DFT results

With r²SCAN, we obtain for a P(N) center in orthorhombic Si₂ON₂ [Cmc2₁] (remark: this charge state isn't settled) a Bader charge of the P atom (defect charge -4) of -1.81 e. With r2SCAN+rVV10, we obtain for a Pᵢ center in rhombohedral Bi₃SbTe₆ [R3̄m] (atomically ordered alloy) a Bader charge of the P atom (defect charge +3) of -0.04 e, a Bader charge of the P atom (defect charge +1) of -0.62 e and a Bader charge of the P atom (defect charge -1) of -0.52 e. Calculations on a P(O) center in monoclinic HfO₂ [P2₁/c] (4e site, 3 Hf + 1 O neighbors, mean distance 2.19 Å) with r²SCAN yield a Bader charge of the P atom (defect charge +7) of 3.90 e and a Bader charge of the P atom (defect charge -3) of -1.58 e. With r²SCAN, we obtain for a Pᵢ center in orthorhombic PbZrO₃ a Bader charge of the P atom (defect charge +5) of 3.85 e, a Bader charge of the P atom (defect charge +3) of 2.55 e, a Bader charge of the P atom (defect charge -1) of -0.21 e and a Bader charge of the P atom (defect charge -3) of -1.31 e.